Simulation summary

At the r²SCAN level, KMn2H5 [P321] shows a calculated minimum direct energy gap of 2.32 eV.